Simulation summary

At the RPBE level, a Si dangling bond (backed by three Si, a centre of the Pb family) near the interface of Si(001) surface covered with Si4O5N2 (0.9 Å into the Si from interface 1, total charge 0, reaction: Si-H + H′2 → Si-H′ + HH′) (remark: one path at one site in one model; the same calculation in HSE06 missed its lab check) shows an initial state (IS) energy with the noninteracting neutral passivated defect and H2 gas molecule as the reference of 0.90 eV, a saddle-point energy measured from the neutral passivated site and a gas-phase H2 molecule at infinite separation of 2.74 eV and an energy of the final state with respect to the neutral passivated site alone and a free H2 molecule of 0.92 eV.
At the DFT (r2SCAN) level, an O atom (bonded to 1 In and 3 Zn; 3.35 Å from the defect) at an O vacancy (charge 0; the missing O was bonded to 1 In and 3 Zn; nearest metals Zn at 1.6 Å, Zn at 1.8 Å, In at 1.9 Å, Zn at 3.1 Å and Zn at 3.2 Å) in amorphous In-Zn-O with In:Zn = 1:3 (remark: such values missed their lab check; a learned potential made the glass; it may ionize in a larger cell) shows a ¹⁷O quadrupole coupling constant (C_Q) of 1.47 MHz and an electric field gradient asymmetry parameter of 0.80.